Simulation summary

Crystal	Space group	Theory	Result
CoPtZn2	P4/mmm	DFT (r2SCAN)	absorptive part of the interband relative permittivity at 3 eV 11; absorptive part of the interband relative permittivity at 5 eV 7.0
orthorhombic Sr2ZnAl3	Pmm2	DFT (r2SCAN)	absorptive part of the interband relative permittivity at 0.5 eV 37; absorptive part of the interband relative permittivity at 0.75 eV 15; absorptive part of the interband relative permittivity at 1 eV 14; absorptive part of the interband relative permittivity at 1.25 eV 15; absorptive part of the interband relative permittivity at 1.5 eV 20; absorptive part of the interband relative permittivity at 2 eV 11